[LAK on r2SCAN geometries] underdense amorphous InGaZnO4 of density 5.24 g/cm³, In atom (with a share of the trapped electrons; neighbours O at 2.05, 2.16 and 2.30 Å; nearest metal In at 2.76 Å; 2.13 Å from the defect) at an O vacancy (charge 0; the missing O was bonded to 2 In and 2 Zn; nearest metals In at 2.1 Å, In at 2.1 Å, Zn at 2.5 Å, Zn at 2.6 Å and Ga at 3.7 Å) (remark: such values missed their lab check, which had only other elements; a learned potential made the glass; includes a lasting rearrangement of the glass): ¹¹⁵In quadrupolar coupling constant C_Q = -367 MHz, η_Q = 0.64